Within DFT (PBEsol), a MoSi6W2(001) slab [C222] (6.6 Å slab) is found to have an average distance from each atom to its closest neighbor of 2.514 Å, a film thickness (nucleus to nucleus) of 4.520 Å and a shortest interatomic distance of 2.440 Å.